TiN(111) slab capped by a complete O plane in place of the next N plane, with one O–H bond per three capping O atoms, O atom (in HO2; bonded to O, and to Ti of the surface) of reacted O2 (turned into HO2 (with H from the slab, on Ti)), adsorbed at an areal density of 1.08/nm²
functional: r2SCAN ΔSCF on r2SCAN+rVV10 geometries
remark: its lab check passed, but had no case like this; an idealized termination; other products may be lower
core-level O 1s binding energy (from the Fermi level, calibrated to one measured line): 531.79 eV

hydroxylated (-111) surface of monoclinic HfO₂ with 2.3 terminal and 2.3 bridging OH groups per nm², surface O atom (bonded to 3 Hf, and to B of the adsorbate; 1.0 Å below the adsorbate-free surface's top heavy atom) beside intact adsorbed BF3, adsorbed at an areal density of 0.76/nm²
functional: HSE06 ΔSCF on r2SCAN+rVV10 geometries
remark: its lab check passed, but had no case like this
core-level O 1s binding energy (from the vacuum level of the adsorbate-free surface, calibrated to one measured line): 536.72 eV
core-level O 1s binding-energy shift (relative to the substrate's own line): 1.52 eV

non-crystalline Al₂O₃ carrying 7.2 fluorine atoms per nm² of surface, O atom (bonded to 2 H, and to Al of the surface; donating an H bond to F) of intact adsorbed H2O, adsorbed at an areal density of 0.90/nm²
functional: r2SCAN ΔSCF on r2SCAN+rVV10 geometries
remark: its lab check passed, but had no case like this; one small patch, and a learned potential made the glass; the surface is metastable, as it has a lower form; a bond of the surface opens
core-level O 1s binding energy (from the vacuum level of the adsorbate-free surface, calibrated to one measured line): 541.71 eV
core-level O 1s binding-energy shift (relative to the substrate's own line): 3.99 eV
initial-state part of the O 1s shift (relative to the substrate's own line): 2.17 eV
final-state (screening) part of the O 1s shift (relative to the substrate's own line): 1.82 eV

silanol-terminated SiO₂ (α-cristobalite, (101) face) with 4.9 single ≡Si–OH sites per nm², O atom (in Cl3H2HfO3Zr; bonded to H and Zr; accepting an H bond from O) of the adsorbed product of the step Zr-O-H* + HfCl4 → Zr-O-HfCl3* + HCl (earlier: ZrCl4 binds at O-H and loses Cl as HCl, then H2O replaces the grafted group's Cl with OH, releasing HCl (three times)), adsorbed at an areal density of 0.61/nm²
functional: PBEsol ΔSCF on r2SCAN+rVV10 geometries
remark: its lab check passed, but had no case like this; the product may have lower forms
core-level O 1s binding energy (from the vacuum level of the adsorbate-free surface, calibrated to one measured line): 538.10 eV
core-level O 1s binding-energy shift (relative to the substrate's own line): 0.15 eV

SiO₂/Si₃N₄ stack, mean line of the regular O atoms inside the amorphous SiO2 in a stack
functional: PBEsol ΔSCF on HSE06 geometries
remark: one small model of the interface
core-level O 1s binding energy (from the valence band maximum of amorphous Si3N4, calibrated to one measured line): 531.89 eV

hydroxylated monoclinic ZrO₂ (-111) facet with 4.5 μ-OH groups per nm², O atom (in ClMoO2; bonded to Mo, and to Zr of the surface; one of 2 alike) of the adsorbed product of the step O-H* + MoO2Cl2 → O-MoO2Cl* + HCl, adsorbed at an areal density of 0.75/nm²
functional: r2SCAN ΔSCF on r2SCAN+rVV10 geometries
remark: its lab check passed, but had no case like this; the product may have lower forms
core-level O 1s binding energy (from the vacuum level of the adsorbate-free surface, calibrated to one measured line): 535.47 eV
core-level O 1s binding-energy shift (relative to the substrate's own line): 0.81 eV
initial-state part of the O 1s shift (relative to the substrate's own line): 1.02 eV
final-state (screening) part of the O 1s shift (relative to the substrate's own line): -0.21 eV

W(001)/orthorhombic Hf₀.₅Zr₀.₅O₂/W(001) stack with 6.0 extra O atoms per nm², O atom (bonded to 2 Hf at 2.03 to 2.12 Å and 1 Zr at 2.21 Å; 4.6 Å into the orthorhombic Hf0.5Zr0.5O2 from the electrode's outer plane that the polarization points towards) in a stack
functional: LAK ΔSCF on r2SCAN geometries
remark: atoms' shifts narrowly missed their lab check; one small model of the interface; the stack has a lower, rebuilt form; the oxide's binding energies are probably too high
core-level O 1s binding energy (from the Fermi level, calibrated to one measured line): 530.40 eV

hydroxylated (0001) surface of wurtzite ZnO with 5.6 bridging OH groups per nm², surface O atom (bonded to H and Zn; accepting 2 H bonds from O; 0.6 Å above the adsorbate-free surface's top heavy atom) beside intact adsorbed EtOH, adsorbed at an areal density of 0.92/nm²
functional: PBEsol ΔSCF on r2SCAN+rVV10 geometries
remark: the slab has an unscreened polarization field; the slab's own field lowers the top's lines by roughly 0.2 eV against the substrate's; at best metastable, as a reacted form is lower; a bond of the surface opens
core-level O 1s binding energy (from the vacuum level of the adsorbate-free surface, calibrated to one measured line): 534.98 eV
core-level O 1s binding-energy shift (relative to the substrate's own line): 1.46 eV

adsorbate-free Rh(111), O atom (in C5O5W; bonded to C, and to Rh of the surface) of the adsorbed product of the step W(CO)5* → W(CO)4* + CO* (earlier: W(CO)6 dissociates at its bond to CO), adsorbed at an areal density of 1.01/nm²
functional: r2SCAN ΔSCF on r2SCAN+rVV10 geometries
remark: its lab check passed, but had no case like this; the product may have lower forms
core-level O 1s binding energy (from the Fermi level, calibrated to one measured line): 531.09 eV

β-Si₃N₄(0001) (6.0 NH₂/nm², 6.0 NH/nm²), O atom (in a molecule with no bond to the surface; bonded to H and C; donating an H bond to N) of intact adsorbed HCOOH, adsorbed at an areal density of 0.67/nm²
functional: HSE06 ΔSCF on r2SCAN+rVV10 geometries
remark: its lab check passed, but had no case like this
core-level O 1s binding energy (from the vacuum level of the adsorbate-free surface, calibrated to one measured line): 537.06 eV

bare amorphous InGaZnO₄ substrate, O atom (bonded to H and C, and to Zn of the surface; donating an H bond to O) of intact adsorbed MeOH, adsorbed at an areal density of 0.86/nm²
functional: PBEsol ΔSCF on r2SCAN+rVV10 geometries
remark: its lab check passed, but had no case like this; one small patch, and a learned potential made the glass
core-level O 1s binding energy (from the vacuum level of the adsorbate-free surface, calibrated to one measured line): 539.05 eV
core-level O 1s binding-energy shift (relative to the substrate's own line): 2.96 eV

pristine InP (110) facet, O atom (bonded to H and C; donating an H bond to O) of intact adsorbed acetylacetone (enol), adsorbed at an areal density of 0.68/nm²
functional: HSE06 ΔSCF on r2SCAN+rVV10 geometries
remark: its lab check passed, but had no case like this; less sure, as electrons probably drifted into a level that the hole pulls down
core-level O 1s binding energy (from the vacuum level of the adsorbate-free surface, calibrated to one measured line): 538.53 eV

gaseous bis(acetylacetonato)tin (Sn(acac)2), O atom (bonded to C and Sn; one of 4 alike), isolated gas-phase molecule
functional: HSE06 ΔSCF on r2SCAN+rVV10 geometries
core-level O 1s binding energy (from the vacuum level, calibrated to one measured line): 536.62 eV
core-level O 1s binding-energy shift (relative to O bonded to 2 H in gaseous H2O): -3.28 eV

bare RuAl(110), O atom (bonded to N, and to Ru of the surface) of intact adsorbed Co(CO)3(NO), coverage 1.00 per nm²
functional: RPBE ΔSCF on r2SCAN+rVV10 geometries
remark: its lab check passed, but had no case like this; at best metastable, as a reacted form is lower
core-level O 1s binding energy (from the Fermi level, calibrated to one measured line): 530.90 eV

Ir(111)-(2×2) with 0.25 ML of O in fcc sites, O atom (bonded to C, and to Ir of the surface) of intact adsorbed HCOOH, adsorbed at an areal density of 0.98/nm²
functional: RPBE ΔSCF on r2SCAN+rVV10 geometries
core-level O 1s binding energy (from the Fermi level, calibrated to one measured line): 532.09 eV

adsorbate-free Ru(0001), O atom (bonded to C, and to Ru of the surface; one of 3 alike) of intact adsorbed tricarbonyl(2,3-dimethylbutadiene)ruthenium, adsorbed at an areal density of 0.99/nm²
functional: r2SCAN ΔSCF on r2SCAN+rVV10 geometries
remark: its lab check passed, but had no case like this; at best metastable, as a reacted form is lower
core-level O 1s binding energy (from the Fermi level, calibrated to one measured line): 530.90 eV